Computed values

We ran r²SCAN, harmonic on ordered Mg₀.₁₂₅Zn₀.₈₇₅Se in #5 and found that its r2SCAN phonon cutoff frequency ω_max is 310 cm⁻¹, its min. cell-doubling phonon freq. (r2SCAN, imaginary as negative) is 32 cm⁻¹ and its r2SCAN upper-to-lower edge frequency ratio of the lowest phonon band gap (1 if no gap) is 1.208.